{"formula": "surface-hydroxylated m-HfO2(001) (7.6 OH_br/nm²)", "case": "surface Hf atom (bonded to 6 O, and to O of the adsorbate; 1.1 Å below the adsorbate-free surface's top heavy atom) beside intact adsorbed acetic acid, coverage 0.95 per nm²", "xc": "HSE06 ΔSCF on r²SCAN+rVV10 geometries", "remark": "its lab check passed, but had no case like this; its calibration, in a metal, may not carry over; at best metastable, as a reacted form is lower; less sure for a transition metal in a compound", "binding energy Eb of the hafnium 4f7/2 level with respect to the vacuum level of the surface without adsorbates (calibrated to one measured line) [eV]": 21.46}
{"formula": "NbN", "sg": "Fm-3m", "case": "in uniaxial strain normal to (111), lateral lattice held", "xc": "r2SCAN meta-GGA", "remark": "not checked against measurements; in r2SCAN the structure is unstable, or nearly so, even before it's strained; another distortion may set in much earlier; earlier instabilities weren't tested", "theoretical strength in uniaxial strain, taken at the first true-stress peak [GPa]": 85.3, "engineering tensile strain at peak stress [%]": 54, "ideal-strength-to-longitudinal-modulus ratio (σ_ideal/M)": 0.208}
{"formula": "cubic RuAl", "sg": "Pm-3m, No. 221", "case": "randomly distributed Al vacancies, 6.1 per 100 lattice sites, or 12% of the Al sites, begun with parallel moments", "xc": "DFT (PBEsol)", "remark": "relaxed without spin", "mass per unit volume [g/cm^3]": 8.08, "relative volume difference from the pristine crystal with the same number of sites (uncertain by 0.5 percentage points or more) [%]": -2.9}
{"formula": "Ruddlesden-Popper phase Ca5Ti4O13", "case": "stress-free, space group Cmc21, the ideal Ruddlesden-Popper cell's axes a ≤ b", "xc": "DFT (PBEsol)", "length of lattice vector a [Å]": 3.818, "unit-cell dimension b [Å]": 3.818, "c-axis length [Å]": 34.442, "V/Z [Å³]": 251.05}
{"formula": "KTaO3", "sg": "Pm-3m", "case": "cubic perovskite structure, in tension along [111], other stresses relaxed", "xc": "r2SCAN meta-GGA", "remark": "run without spin, though a magnetic state lies lower at the highest stress; past the first instability in r2SCAN", "transverse strain ε_[1-10] under an applied tensile strain of 30% [%]": -5.7, "transverse strain ε_[1-10] under an applied tensile strain of 32.5% [%]": -5.9, "transverse strain ε_[1-10] under an applied tensile strain of 35% [%]": -6.0, "transverse strain ε_[1-10] under an applied tensile strain of 37.5% [%]": -6.2, "transverse strain ε_[1-10] under an applied tensile strain of 40% [%]": -6.3, "transverse strain ε_[1-10] under an applied tensile strain of 42.5% [%]": -6.3}
{"formula": "amorphous indium zinc oxide with an atomic In:Zn ratio of 1:2", "case": "In atom (bonded to 7 O at 2.16 to 2.49 Å), defect-free, quenched sample 3", "xc": "r2SCAN meta-GGA", "remark": "such values missed their lab check, which had only other elements; a learned potential made the glass", "¹¹⁵In nuclear quadrupole coupling constant (C_Q) [MHz]": 118, "η (EFG)": 0.55}
{"formula": "clean RuO2(110) surface", "case": "ordered monolayer of the amine C6H7N (R-NH2 → RNH2*, R = phenyl), 2.55 molecules per nm², 1 per cell", "xc": "r²SCAN+rVV10 on rev-vdW-DF2 geometries", "remark": "not checked against measurements; r2SCAN+rVV10's magnetism here may be an artefact; without spin, though the layer may be magnetic", "reaction energy per molecule relative to the uncoated surface and gas-phase molecules (negative = favorable) [eV]": -2.43}
{"formula": "one Au atom adsorbed on Si(111) with each topmost Si atom capped by a single Cl", "xc": "transition-state theory on rev-vdW-DF2 with r²SCAN+rVV10's prefactor", "remark": "the same calculation in r2SCAN+rVV10 missed its lab check on barriers; the adatom is metastable, as it's lower once it enters or rearranges the surface", "hopping rate per path in the easiest direction at 25 °C [s⁻¹]": 7.5e+07, "hopping rate per path in the easiest direction at 100 °C [s⁻¹]": 4.9e+08, "hopping rate per path in the easiest direction at 250 °C [s⁻¹]": 4.1e+09, "hopping rate per path in the easiest direction at 400 °C [s⁻¹]": 1.3e+10}